Calculations on the gas-phase ligand exchange CrO₂Cl₂ + HN(CH₃)₂ → CrO₂(N(CH₃)₂)Cl + HCl with transition-state theory with Eckart tunneling on ωB97M-V//ωB97X-D3(BJ) (remark: this method missed its lab check on rates) yield a log10 of the high-pressure-limit rate constant (cm³ molecule⁻¹ s⁻¹) at 100 °C of -19.1, a log10 of the high-pressure-limit rate constant (cm³ molecule⁻¹ s⁻¹) at 200 °C of -18.1, a log10 of the high-pressure-limit rate constant (cm³ molecule⁻¹ s⁻¹) at 300 °C of -17.5 and a log10 of the high-pressure-limit rate constant (cm³ molecule⁻¹ s⁻¹) at 400 °C of -17.0.
Calculations on the gas-phase protolysis Rh(EtCp)(chd) + HBr → Rh(chd)Br + EtCpH (EtCpH: 1-ethylcyclopentadiene, chd: 1,3-cyclohexadiene) with transition-state theory with Eckart tunneling on r²SCAN-D4//ωB97X-D3(BJ) (remark: the same calculation in ωB97M-V missed its lab check on rates) yield a log10 of the high-pressure-limit rate constant (cm³ molecule⁻¹ s⁻¹) at 100 °C of -19.6, a log10 of the high-pressure-limit rate constant (cm³ molecule⁻¹ s⁻¹) at 200 °C of -18.4, a log10 of the high-pressure-limit rate constant (cm³ molecule⁻¹ s⁻¹) at 300 °C of -17.6 and a log10 of the high-pressure-limit rate constant (cm³ molecule⁻¹ s⁻¹) at 400 °C of -17.0.
With transition-state theory with Eckart tunneling on ωB97M-V//ωB97X-D3(BJ), we obtain for gas-phase protolytic ligand exchange between RuF₅ and HN(CH₃)₂ forming Ru(N(CH₃)₂)F₄ and HF (remark: this method missed its lab check on rates; in ωB97M-V at 300 °C it's limited by collisions, so only an upper bound; needs a change of spin, so may be far slower; overstated, as the saddle lies below the reactants) a common logarithm of the quartet-path rate coefficient (cm³ molec⁻¹ s⁻¹) in the high-pressure limit (HPL) at 100 °C of -9.4, a common logarithm of the quartet-path rate coefficient (cm³ molec⁻¹ s⁻¹) in the high-pressure limit (HPL) at 200 °C of -9.4, a common logarithm of the quartet-path rate coefficient (cm³ molec⁻¹ s⁻¹) in the high-pressure limit (HPL) at 300 °C of -9.3 and a common logarithm of the quartet-path rate coefficient (cm³ molec⁻¹ s⁻¹) in the high-pressure limit (HPL) at 400 °C of -9.3.
With transition-state theory with Eckart tunneling on r²SCAN-D4//ωB97X-D3(BJ), we obtain for the gas-phase abstraction channel Cu(iPr-amd) + Cl → Cu(CH₃CH(CH₃)NC(CH₂)NCH(CH₃)CH₃) + HCl (iPr-amd: N,N'-diisopropylacetamidinate) (remark: not checked against measurements; a lower saddle may exist; the pair may be trapped as a complex) a log10 of the high-pressure-limit rate constant (cm³ molecule⁻¹ s⁻¹) at 100 °C of -9.4, a log10 of the high-pressure-limit rate constant (cm³ molecule⁻¹ s⁻¹) at 200 °C of -9.3, a log10 of the high-pressure-limit rate constant (cm³ molecule⁻¹ s⁻¹) at 300 °C of -9.3 and a log10 of the high-pressure-limit rate constant (cm³ molecule⁻¹ s⁻¹) at 400 °C of -9.3.
Calculations on the homogeneous gas reaction in which Pt(CH₂CHCH₂)₂ oxidatively adds GeH₄ to afford PtH(CH₂CHCH₂)₂(GeH₃) with transition-state theory with Eckart tunneling on PBE0-D3(BJ)//ωB97X-D3(BJ) (remark: the same calculation in ωB97M-V missed its lab check on rates; may be far slower at low pressure) yield a log10 of the high-pressure-limit rate constant (cm³ molecule⁻¹ s⁻¹) at 100 °C of -17.5, a log10 of the high-pressure-limit rate constant (cm³ molecule⁻¹ s⁻¹) at 200 °C of -16.5, a log10 of the high-pressure-limit rate constant (cm³ molecule⁻¹ s⁻¹) at 300 °C of -15.9 and a log10 of the high-pressure-limit rate constant (cm³ molecule⁻¹ s⁻¹) at 400 °C of -15.4.
With transition-state theory with Eckart tunneling on PBE0-D3(BJ)//ωB97X-D3(BJ), we obtain for the gas-phase protolysis RhH(PF3)4 + HCl → RhCl(PF3)4 + H2 (remark: the same calculation in ωB97M-V missed its lab check on rates) a log10 of the high-pressure-limit rate constant (cm³ molecule⁻¹ s⁻¹) at 100 °C of -33.1, a log10 of the high-pressure-limit rate constant (cm³ molecule⁻¹ s⁻¹) at 200 °C of -28.9, a log10 of the high-pressure-limit rate constant (cm³ molecule⁻¹ s⁻¹) at 300 °C of -26.1 and a log10 of the high-pressure-limit rate constant (cm³ molecule⁻¹ s⁻¹) at 400 °C of -24.2.
With transition-state theory with Eckart tunneling on ωB97M-V//ωB97X-D3(BJ), we obtain for the gas-phase reaction MoH2Cp2 + Si(OH)(CH3)(OSiH3)2 → MoH(OSi(CH3)(OSiH3)2)Cp2 + H2 (second reactant: a molecular model of a silanol beside a methyl; surface modeled: a low-k organosilicate) (remark: not checked against measurements) a log10 of the high-pressure-limit rate constant (cm³ molecule⁻¹ s⁻¹) at 100 °C of -39.4, a log10 of the high-pressure-limit rate constant (cm³ molecule⁻¹ s⁻¹) at 200 °C of -34.6, a log10 of the high-pressure-limit rate constant (cm³ molecule⁻¹ s⁻¹) at 300 °C of -31.4 and a log10 of the high-pressure-limit rate constant (cm³ molecule⁻¹ s⁻¹) at 400 °C of -29.1.
With transition-state theory with Eckart tunneling on ωB97M-V//ωB97X-D3(BJ), we obtain for PtCl₂(CO)₂ + Ga(CH₃)₃ → Pt(CH₃)Cl(CO)₂ + Ga(CH₃)₂Cl (gas-phase ligand exchange) (remark: not checked against measurements) a log10 of the high-pressure-limit rate constant (cm³ molecule⁻¹ s⁻¹) at 100 °C of -20.3, a log10 of the high-pressure-limit rate constant (cm³ molecule⁻¹ s⁻¹) at 200 °C of -19.3, a log10 of the high-pressure-limit rate constant (cm³ molecule⁻¹ s⁻¹) at 300 °C of -18.5 and a log10 of the high-pressure-limit rate constant (cm³ molecule⁻¹ s⁻¹) at 400 °C of -18.0.